r²SCAN run on silicon vacancy with 3 added hydrogen atoms near the interface of HfSiO4 on silicon(001), 3.1 Å deep in Si, interface 1, top HfSiO4/Si(001) interface (remark: one site in one model; includes a wider rearrangement of the stack; the defect moves or rebonds away from this site; not checked against measurements) finished: binding energy (positive if bound) relative to 3 separate atoms of interstitial H 7.9 Å into the Si (Fermi level at the VBM of Si) = 3.99 eV, binding energy (positive if bound) relative to 3 separate atoms of interstitial H 7.9 Å into the Si (Fermi level at mid-gap of Si) = 5.06 eV, binding energy (positive if bound) relative to 3 separate atoms of interstitial H 7.9 Å into the Si (Fermi level at the CBM of Si) = 5.00 eV